formula & symmetry & system & theory & remark & result \\
\hline
a-InGaZnO$_4$ surface at a coverage of 6.9 OH/nm² & - & loss peak (mostly the antisymmetric C-H stretch of CH3 bonded to N; the lower in wavenumber of 2 such) in the infrared difference spectrum (after less before, reacting groups only, field normal to the surface, 20 cm-1 line width) of the step O-H* + O-SiMe2(NMe2)* → (O)2SiMe2* + HNMe2 (earlier: SiMe2(NMe2)2 binds at O-H and loses NMe2 as HNMe2), 1.2 nm² surface cell & r2SCAN+rVV10 & such values missed their lab check in r2SCAN+rVV10; one small patch, and a learned potential made the glass; the product may have lower forms & harmonic frequency 3025 cm⁻¹ \\
hydroxylated m-HfO$_2$($\bar{1}$11) with 2.3 terminal and 2.3 bridging OH groups per nm² & - & band of the bend of OH bonded to Al and Hf (the higher in wavenumber of 2 such; one mode per cell) at the reacting site after the step O-H* + AlMe3 → O-AlMe2* + CH4, 1.3 nm² surface cell & DFT (PBEsol) & such values missed their lab check in r2SCAN+rVV10; the product may have lower forms & harmonic frequency 925 cm⁻¹ \\
α-cristobalite SiO2(101) with 4.9 single silanols per nm² & - & band of the rock of CH3 bonded to N (mixed with the antisymmetric deformation of CH3 bonded to N; Si-N stretch of N bonded to two C and Si; the highest in wavenumber of 4 such; one mode per cell) at the reacting site after the step Hf-O-H* + SiH(NMe2)3 → Hf-O-SiH(NMe2)2* + HNMe2 (earlier: HfCl4 binds at O-H and loses Cl as HCl, then H2O replaces the grafted group's Cl with OH, releasing HCl (three times)), 1.6 nm² cell & rev-vdW-DF2 & such values missed their lab check in r2SCAN+rVV10; the product may have lower forms & harmonic frequency 1292 cm⁻¹ \\
β-Si$_3$N$_4$(0001) (NH$_2$: 6.0 nm⁻², NH: 6.0 nm⁻²) & - & band of the antisymmetric C-H stretch of CH3 bonded to N (the lower in wavenumber of 2 such; 2 modes per cell) at the reacting site before the step N-Hf(NH2)(NEtMe)2* + NH3 → N-Hf(NH2)2(NEtMe)* + HNEtMe (earlier: Hf(NEtMe)4 binds at N-H and loses NEtMe as HNEtMe, then NH3 replaces the grafted group's NEtMe with NH2, releasing HNEtMe), 1.5 nm² surface cell & r2SCAN+rVV10 & such values missed their lab check in r2SCAN+rVV10 & intensity-weighted ⟨ν̃_harm⟩ 2947 cm⁻¹; band position with Morse anharmonic correction 2812 cm⁻¹; harmonic frequency with H replaced by D 2180 cm⁻¹ \\
C-type yttria & - & Ca-N pair ($\mathrm{Ca_{Y}}$–$\mathrm{N_{O}}$), charge +3, C1 symmetry, local vibrational mode: the highest of 3 & PBEsol at r2SCAN's lattice & its lab check passed, but had no case like this & harmonic vibrational frequency 1064 cm⁻¹ \\
bare hexagonal La2O3(0001) & - & band of the C-H stretch of CH3 bonded to N (the highest in wavenumber of 3 such; one mode per cell) at the reacting site after the step SiMe3(NMe2) → SiMe3* + NMe2*, 1.2 nm² cell & DFT (PBEsol) & such values missed their lab check in r2SCAN+rVV10; the product may have lower forms & harmonic frequency 2913 cm⁻¹ \\
4H-silicon carbide & - & Si-Si pair ($\mathrm{Si_{C}}$–$\mathrm{Si_{C}}$), 4H polytype, charge 0, Cs symmetry, local vibrational mode: the 3rd highest of 5, in a phonon gap & r2SCAN meta-GGA & its lab check passed, but had no case like this & harmonic vibrational frequency 675 cm⁻¹; harmonic frequency with the defect's ²⁸Si replaced by ³⁰Si 665 cm⁻¹ \\
wurtzite GaN & P63mc & Zn on Ga's site next to interstitial F, charge 0, C1 symmetry, local vibrational mode: the highest of 2, mainly a stretch of N-F & HSE06 at r2SCAN's lattice & the structure may be metastable in r2SCAN; may lie within the host's longitudinal optical band & vibrational wavenumber in the harmonic approximation using a cell with 72 sites and a single k point 889 cm⁻¹ \\